Ni$_2$Sn in P6$_3$/mmc, hexagonal | PBEsol | lowest optical-branch frequency at the BZ center (negative for an imaginary mode) 52.67 cm-1